* In5Sn2Bi4 in P2/m, neutral Bi-on-In antisite (site 2 of 3), 33-atom cell, from the pure elements: DFT (r2SCAN) (remark: doubtful: it includes the strain energy of another functional's geometry) ΔE$_{f}$ 0.30 eV
* Ga3Al5N7P in P3m1, neutral P-on-Ga antisite (site 3 of 3), 48-atom cell, from the pure elements: DFT (r2SCAN) ΔE$_{f}$ 3.61 eV
* Al7P6As in R3m, neutral P vacancy (site 3 of 6), 56-atom cell, from the pure elements: MACE-MPA-0 (machine-learned potential) ΔE$_{f}$ 3.45 eV
* Mo$_{3}$WS$_{2}$Te$_{6}$ in Cm, neutral Te-site vacancy ($\mathrm{V_{Te}}$) (site 1 of 6), supercell size: 24 atoms, reference: pure elements: DFT (PBEsol) (remark: doubtful: it includes the strain energy of another functional's geometry) ΔE$_{f}$ 2.31 eV
* Sn$_{3}$Pb$_{3}$S$_{4}$Se$_{2}$ in P3m1, neutral Pb-site vacancy ($\mathrm{V_{Pb}}$) (site 1 of 3), supercell size: 36 atoms, reference: pure elements: hybrid DFT (HSE06) (remark: doubtful: it includes the strain energy of another functional's geometry) ΔE$_{f}$ 1.34 eV
* Sr4RuGaO8 in Cmmm, neutral Sr interstitial, 28-atom cell, from the pure elements: r2SCAN+D3(BJ)-ATM (remark: not the ground state) ΔE$_{f}$ 1.39 eV
* MoTe8Ti2W in P-6m2, hexagonal, neutral V_{Mo}, 48-atom supercell, referenced to the pure elements: rVV10 ΔE$_{f}$ 2.59 eV
* Pt$_{3}$ScLa$_{2}$Si$_{4}$ in P$\bar{4}$m2, neutral Sc on the Pt site ($\mathrm{Sc_{Pt}}$) (5-fold site), supercell size: 30 atoms, reference: pure elements: r2SCAN+SOC (remark: doubtful: it includes the strain energy of another functional's geometry) ΔE$_{f}$ 2.81 eV
* VNbCSn in P$\bar{3}$m1, neutral H interstitial ($\mathrm{H_{i}}$), supercell size: 32 atoms, reference: pure elements: r2SCAN+SOC ΔE$_{f}$ 0.81 eV
* BiRu$_{2}$Ba$_{3}$O$_{9}$ in P$\bar{3}$m1, neutral O-site vacancy ($\mathrm{V_{O}}$) (next to 2 Ru), supercell size: 30 atoms, reference: pure elements: DFT (r2SCAN) ΔE$_{f}$ 3.89 eV
* Mg3Y3PdCuAl in P3, neutral Pd-on-Mg antisite, 27-atom cell, from the pure elements: BEEF-vdW (remark: doubtful: it includes the strain energy of another functional's geometry) ΔE$_{f}$ -0.88 eV
* Zr3Te2 in I4/mmm, neutral Te vacancy, 25-atom cell, Zr-rich: PET-MAD-S 1.6 (machine-learned potential) (remark: doubtful: it includes the strain energy of another functional's geometry) ΔE$_{f}$ 1.12 eV
* CaAu2GaAl in P4/nmm, neutral Ga vacancy, 30-atom cell, from the pure elements: SevenNet-0 (machine-learned potential) ΔE$_{f}$ 0.88 eV
* Sc$_{8}$Se in P$\bar{6}$2m, neutral Sc-site vacancy ($\mathrm{V_{Sc}}$) (13-fold site), 27-atom supercell, Se-rich conditions: MACE-MPA-0 (machine-learned potential) ΔE$_{f}$ 1.42 eV
* HfCo2 in Fd-3m, neutral Co vacancy, 24-atom cell, Hf-rich: SevenNet-l3i5 (machine-learned potential) (remark: doubtful: the cells may differ in a second way, such as a distortion that only some of them made, so their differences needn't come from the stated change) ΔE$_{f}$ 1.40 eV
* Ni$_{2}$Rh$_{3}$ in I4/mmm, neutral Ni-site vacancy ($\mathrm{V_{Ni}}$), 25-atom supercell, Ni-rich conditions: MACE-MPA-0 (machine-learned potential) ΔE$_{f}$ 1.56 eV